Formula & Space group & System & Method & Remark & Result \\
\hline
CePdBi & F-43m & (110) surface, 12.1 Å film & PET-OMat-S (machine-learned potential) & - & γ$_{surf}$ 0.7 J/m² \\
Al$_2$Ga$_3$BAsSb$_5$ & No. 8 & - & r²SCAN & doubtful: it includes the strain energy of another functional's geometry & mixing enthalpy with respect to P1 Ga$_3$Al$_3$AsSb$_5$ and P1 Ga$_3$B$_3$AsSb$_5$ 15.34 meV per atom \\
β-Si3N4 & P63/m & (0001) surface, 7.3 Å film & HSE06@PBE & - & ionization potential (IP) 6.7 eV \\
BiScAl2O6 & R3 & neutral Li interstitial, 40-atom cell, from the pure elements & PBEsol & - & defect formation energy 1.9 eV \\
FeNiRbAs$_2$ & No. 119 & - & PBE & - & mean atomic volume 21 Å3/atom \\
L10 MnGa & P4/mmm & (110) surface, 13.4 Å film & PBEsol & - & density of states within about 0.2 eV of the Fermi energy 0.622 states/eV per atom; near-E$_F$ spin polarization -22.08 %; largest single-site spin moment (m$_{max}$) 3.247 Bohr magnetons \\
InAl6P7 & Cm & neutral P vacancy (site 5 of 7), 42-atom cell, from the pure elements & PBE & doubtful: it includes the strain energy of another functional's geometry & defect formation energy 4.1 eV \\
Al$_2$GaP$_3$(11-20) surface & No. 156 & 9.7 Å thick film & HSE06@PBE & - & ionization potential (IP) 6.1 eV \\
ZrGeSi & Fdd2 & (010) surface, 11.4 Å film & PET-OMat-S (machine-learned potential) & - & γ$_{surf}$ 1.4 J/m² \\
Sn$_3$CuAu$_2$ & No. 162 & - & r²SCAN & - & density of states within about 0.4 eV of the Fermi energy 0.332 states/eV per atom \\
ordered TiSi$_{0.5}$Ge$_{0.5}$(100) surface & No. 12 & 4.3 Å thick film & PBEsol & - & nearest-neighbor distance averaged over all atoms 2.612 Å; vertical distance between the film's topmost and bottommost nuclei 2.202 Å; minimum nearest-neighbour distance 2.594 Å \\
TiHf$_2$CN$_2$ & No. 164 & manganese substituting for titanium (MnTi), substitution level 1/4 & SevenNet-l3i5 (machine-learned potential) & - & substitution energy 3.3 eV \\